First-principles data

Calculations on the reaction MoH(CO)* → MoH* + CO* on Mo(110) with rev-vdW-DF2 yield a TS Mo···C distance (bond cleavage) of 3.32 Å, a magnitude of the imaginary vibrational wavenumber at the saddle point, slab kept rigid of 29 cm^-1, a q_Bader(ads) at the TS of -0.93 e and a zero-point energy correction to the forward activation energy of -0.01 eV.